Calculated properties

| formula | symmetry | system | theory | remark | result |
|---|---|---|---|---|---|
| m-HfO2 | - | Cu_Hf, total magnetic moment 2 μB for q = -1 and 1 μB for q = -2, metastable configuration at q = -1 | HISS | such values missed their lab check | emission width at 0 K (electron capture at charge -1) 0.57 eV |
| 4H-SiC | P63mc | interstitial Ni, net spin 2 μB at charge +2 and 1 μB at charge +1, in a metastable form at charge +1 | HSE06 | such values missed their lab check | emission width at 0 K (electron capture at charge +2) 0.33 eV |
| wurtzite GaN | P6_3mc | W_i, total magnetic moment 0 μB for q = +6 and 1 μB for q = +5, metastable configuration at q = +5 | DD-r²SCAN | the same atoms are lower as another defect; an unsure charge correction; such values missed their lab check | emission width at 0 K (electron capture at charge +6) 0.38 eV |
| alpha-Al2O3 | R-3c | interstitial C, net spin 0 μB at charge 0 and 1 μB at charge -1 | r²SCAN | a lower electronic state was found; such values missed their lab check | emission width at 0 K (electron capture at charge 0) 0.72 eV; emission width at 0 K (hole capture at charge -1) 0.72 eV |
| alpha-Ge | - | Ag_Ge, μ_tot(q = -1) = 2 μB, μ_tot(q = -2) = 1 μB | DD-r²SCAN | the spin is unsure; such values missed their lab check | emission width at 0 K (electron capture at charge -1) 0.08 eV; emission width at 0 K (hole capture at charge -2) 0.05 eV |
| diamond cubic Si | Fd-3m | S_Si, μ_tot(q = +2) = 0 μB, μ_tot(q = +1) = 1 μB | DD-r²SCAN | such values missed their lab check | emission width at 0 K (electron capture at charge +2) 0.08 eV; emission width at 0 K (hole capture at charge +1) 0.08 eV |
| zinc blende SiGe | F-43m | Mn_Si, ordered alloy, total magnetic moment 4 μB for q = -1 and 5 μB for q = -2 | DD-r²SCAN | such values missed their lab check | emission width at 0 K (electron capture at charge -1) 0.08 eV; emission width at 0 K (hole capture at charge -2) 0.07 eV |
| beta-Si3N4 | P6_3/m | C_N, N site surrounded by 3 Si atoms averaging 1.74 Å away, m_tot(q = 0) = 1 μB, m_tot(q = -1) = 0 μB, q = 0 not in its ground-state configuration | r²SCAN | such values missed their lab check | emission width at 0 K (electron capture at charge 0) 0.63 eV |
| bixbyite In2O3 | Ia-3 | Cu_In, In site surrounded by 6 O atoms averaging 2.19 Å away, m_tot(q = 0) = 2 μB, m_tot(q = -1) = 1 μB, q = 0 not in its ground-state configuration | r²SCAN | the host also self-traps holes; such values missed their lab check | emission width at 0 K (hole capture at charge -1) 0.39 eV |
| beta-Ga2O3 | - | As_O, O site surrounded by 3 Ga atoms averaging 1.91 Å away, m_tot(q = +2) = 1 μB, m_tot(q = +1) = 0 μB, q = +1 not in its ground-state configuration | DD-r²SCAN | one charge is never the lowest (negative U); such values missed their lab check | emission width at 0 K (electron capture at charge +2) 0.51 eV |
| monoclinic ZrO2 | - | S_O, O site surrounded by 3 Zr atoms averaging 2.09 Å away, m_tot(q = +6) = 0 μB, m_tot(q = +5) = 1 μB, q = +5 not in its ground-state configuration | HISS | it has rearranged away from the named sites; one charge is never the lowest (negative U); an unsure charge correction; the host also self-traps holes; such values missed their lab check | emission width at 0 K (hole capture at charge +5) 0.57 eV |
| α-quartz SiO2 | - | As_O, μ_tot(q = +1) = 0 μB, μ_tot(q = 0) = 1 μB | HSE06 | the spin is unsure; a lower state was found; such values missed their lab check | emission width at 0 K (electron capture at charge +1) 0.59 eV; emission width at 0 K (hole capture at charge 0) 0.53 eV |
| InGaZnO4 | P2/m | V_Zn, cation-ordered structure, total magnetic moment 0 μB for q = 0 and 1 μB for q = -1, metastable configuration at q = 0 | HISS | one charge is never the lowest (negative U); may be a broken-symmetry spin state; such values missed their lab check | emission width at 0 K (electron capture at charge 0) 0.51 eV |